α-iron(II) sulfate in Cmcm by r²SCAN+U+rVV10 -> formation energy per atom -1.63 eV/atom [measured: formation enthalpy = -928.85 kJ/mol (298 K)]
Sr2NiZn in R3m by r²SCAN+rVV10 -> formation energy per atom -0.13 eV/atom
yttrium oxyselenide in P-3m1 by DFT-r2SCAN -> formation energy per atom -3.42 eV/atom
orthorhombic Y2TiO5 in Pnma by DFT-r2SCAN -> formation energy per atom -3.74 eV/atom
AgBiS2 in R-3m by DFT-r2SCAN -> formation energy per atom -0.31 eV/atom [measured: AgBiS2 (phase not stated): formation enthalpy = -118.6 kJ/mol (298 K, EMF)]
LiPrGe2 in Pnma by DFT-r2SCAN -> formation energy per atom -0.76 eV/atom
cubic hafnium pyrovanadate in Pa-3 by r²SCAN+U -> formation energy per atom -2.82 eV/atom
AlAsO4·H2O in P-1 by DFT-r2SCAN -> formation energy per atom -1.81 eV/atom
cubic scandium mononitride by DFT-r2SCAN -> formation energy per atom -2.18 eV/atom [measured: formation enthalpy = -75 kcal/mol (298 K)]
yttrium orthoaluminate in Pnma by DFT-r2SCAN -> formation energy per atom -3.64 eV/atom [measured: formation enthalpy = -1813.4 kJ/mol (perovskite, 298 K)]
Er2Zn(SeO4)2(TeO3)2 in P-1 by r²SCAN+U -> formation energy per atom -1.86 eV/atom
Ti3VSe6 in R-3 by DFT-r2SCAN -> formation energy per atom -1.30 eV/atom